Calculated properties

r²SCAN predicts that the point defect Li_Ga in beta-gallium nitride (substitution level 1/16) has a lattice constant a of 4.504 Å, a ⟨d_NN⟩ (dopant site, 4-fold coordination) of 2.061 Å and a relative variation of the volume per atom of 0.384 %.
r²SCAN+rVV10 predicts that the (010) surface of La6NO5 (space group C2/m) (16.3 Å film) has a work function of 2.9 eV.
optPBE-vdW gives the point defect Ca_Mg (2-fold site) in BaMg5Au2 (space group Immm) (substitution level 1/20) a density of states within about 0.4 eV of the Fermi energy of 0.567 states/eV per atom.
r²SCAN+SOC predicts that the point defect C_i⁰ in Sc3HfAl8 (space group P3m1) (cell size N_atoms = 36) has a density of states within about 0.4 eV of the Fermi energy of 0.443 states/eV per atom.
HISS gives the (111) surface of Cs2MnBr6 (space group Fm-3m) (12.2 Å film) an electron affinity of 5.6 eV.
PBEsol gives Pb4SnSeTe4 (space group I4mm) (remark: without LO-TO splitting) an ω_max(Γ) of 120 cm-1.
PET-OMat-S (machine-learned potential) gives the point defect Ga_Nb in anti-NiAs-type niobium nitride (substitution level 1/24) a ΔE_sub of 3.1 eV.
HSEsol gives the (010) surface of Sr3Al2Si2 (space group Immm) (4.8-Å-thick slab) a work function of 2.4 eV.
PBEsol gives Cd6SnO8 (space group Fm-3m) an atomic volume of 14 A^3/atom.
PET-OMAD-S (machine-learned potential) predicts that Ti4Cu3 (space group P6/mmm) has an atomic volume of 14 A^3/atom.
r²SCAN+SOC predicts that a neutral S vacancy (site 1 of 3) in Zn2STe (space group Cm) (36-atom cell) has a calculated width of the largest electronic gap close to E_F of 0.354 eV and a calculated E_gap (HOMO-LUMO) of 0.354 eV. Experimentally, undoped ZnS0.5Te0.5 (alloy) has a band gap of 2.36 eV.
PET-OMat-S (machine-learned potential) gives Cr2Rh3 (space group I4/mmm) a wavenumber of the lowest-lying optical phonon at the Brillouin zone centre (negative if imaginary) of 107.9 cm-1.
PBEsol gives S substituting for N (next to 3 Hf and 3 Zr) in Hf3Zr4TiN8 (space group R-3m) (1 in 16) a density of states within about 0.4 eV of the Fermi energy of 0.347 states/eV per atom.
LDA gives As4SeS3Br4 (space group Cm) an atomic volume of 24 A^3/atom.
PBEsol predicts that the point defect C_N (site 2 of 7) in Sc4Al3N7 (space group R3m) (14.3% C substitution) (remark: doubtful) has a net spin magnetisation per cell of 0.092 Bohr magnetons and a maximum spin magnetic moment on a single atom of 0.059 Bohr magnetons.
HSE06 predicts that MgCdHgS3 (space group Imm2) has a calculated smallest valence-to-conduction band gap at the same k-point of 2.005 eV and a hole effective mass m_h* harmonically averaged over directions of 0.437 m₀.
SCAN predicts that HfZr3O (space group Pm-3m) has a calculated bandgap energy of 0.0 eV.
HSE06 gives the point defect In_Cd (site 2 of 5) in Cd5ZnS5Te (space group Cm) (6.67% In substitution) a calculated width of the largest electronic gap close to E_F of 1.185 eV and a calculated E_gap (HOMO-LUMO) of 0.000 eV.
LDA predicts that Mg2Sc2Pd3Pt9 (space group I4/mmm) (remark: doubtful: it includes the strain energy of another functional's geometry) has a ΔE_mix vs. P4/mmm MgScPd6 and P4/mmm MgScPt6 of -1.191 meV per atom.
AM05 gives Ta2NbRu3GeSi2 (space group Amm2) a density of states within about 0.4 eV of the Fermi energy of 0.658 states/eV per atom.
r²SCAN predicts that V6ZnHgN (space group I4/mmm) has a density of states within about 0.4 eV of the Fermi energy of 0.874 states/eV per atom and a ΔE_mix vs. P4/mmm V6Zn2N and P4/mmm V6Hg2N of 5.001 meV per atom.
HSE06 gives the (100) surface of Ag2CdSiTe4 (space group I-42m) (6.3-Å-thick slab) a calculated smallest valence-to-conduction band gap at the same k-point of 2.264 eV.
HSE06 gives In3Bi3Se8 (space group R-3m) a density of states within about 0.4 eV of the Fermi energy of 0.205 states/eV per atom.
rMS-RPBEl predicts that the (110) surface of Ti2Mo2Ru (space group I4/mmm) (8.7-Å-thick slab) has a density of states within about 0.2 eV of the Fermi energy of 0.723 states/eV per atom.
r²SCAN gives Ti2Ag3 (space group P4/nmm) a density of states within about 0.2 eV of the Fermi energy of 0.455 states/eV per atom, a near-E_F spin polarization of 7.38 % and a maximum spin magnetic moment on a single atom of 0.669 Bohr magnetons.
HSE06 gives Pb substituting for Ag (site 1 of 2) in Ag2CuAsS4 (space group I-4) (1 in 8) a calculated E_gap (HOMO-LUMO) of 0.000 eV.
r²SCAN+rVV10 predicts that the point defect v_S⁰ (next to 2 Mo and 1 Ta) in ZrTa2MoS8 (space group Pmm2) (cell size N_atoms = 24) (remark: doubtful) has a density of states within about 0.4 eV of the Fermi energy of 0.314 states/eV per atom and a net spin magnetisation per cell of 2.191 Bohr magnetons.
HSE06 predicts that a neutral Se-on-Cd antisite (site 5 of 6) in Cd8Se7Te (space group Pm) (32-atom cell) has a calculated width of the largest electronic gap close to E_F of 1.495 eV and a calculated E_gap (HOMO-LUMO) of 1.495 eV.
HSEsol predicts that Ti5C4O (space group Immm) has a density of states within about 0.2 eV of the Fermi energy of 0.196 states/eV per atom.
PBEsol predicts that yttrium fluoroselenide (YSeF) (space group P-6m2) has a calculated width of the largest electronic gap close to E_F of 1.319 eV and a calculated E_gap (HOMO-LUMO) of 1.319 eV.
PBEsol predicts that the point defect v_O⁰ (site 1 of 3) in CaRuBi2O8 (space group P2/m) (24-atom cell, chemical potentials of the pure elements) has a formation enthalpy of 0.5 eV.
PET-OMat-S (machine-learned potential) gives ordered Cd0.2Zn0.8Se0.2Te0.8 (space group Imm2) an atomic volume of 30 A^3/atom.